DFT results

With transition-state theory on r2SCAN+rVV10, we obtain for the reaction O-H* + SiH3Cl → O-SiH3* + HCl on a-HfO2 with an OH site density of 6.7 sites/nm² (1.19 nm² cell, gas at 10 Pa) (remark: not checked against measurements; one patch of a glass that a learned potential made; other bonds change too) an Arrhenius activation energy of the gaseous product's desorption step, 250 °C of 0.34 eV, a log10 of the prefactor of desorption of the gaseous product in s⁻¹ at 250 °C of 15.2 and a log10 k_des (k_des in s⁻¹) for the gaseous product at 250 °C of 12.0.